Calculated properties

Crystal, Case, Theory, Remark, ⁷¹Ga quadrupole coupling C_Q (eQV_zz/h) [MHz]
low-density amorphous structure of InGaZnO4 at 5.24 grams per cubic centimetre, "Ga atom (bonded to 4 O at 1.82 to 1.92 Å), defect-free, melt-quenched sample 7", LAK on r²SCAN geometries, such values missed their lab check; a learned potential made the glass, 14.7